DFT results

At the rev-vdW-DF2 level, SiBrN(CH3)2 adsorbed on Si/Ti-terminated C54-TiSi2(131) (axes a < b < c) (remark: this method missed its lab check; a pose with a barely broken bond is lower; some starts fell apart, so it may be short-lived) shows a formation energy against CH4(g), NH3(g), SiH4(g), HBr(g) and H2(g) of -1.11 eV. At the HISS level, an O vacancy with added H and OH near the interface of SiO2 on the polar faces of 4H-SiC (0.9 Å deep in amorphous SiO2 measured from interface 1, SiO2 on the (0001) Si face of 4H-SiC) (remark: one site in one model; a lower structure may be missing; not checked against measurements) shows a passivation reaction energy (negative if exothermic) exchanging atoms with H2 molecules and O2 molecules (Fermi level at mid-gap of 4H-SiC) of -4.85 eV and a passivation reaction energy (negative if exothermic) from H2O (Fermi level at mid-gap of 4H-SiC) of -2.09 eV.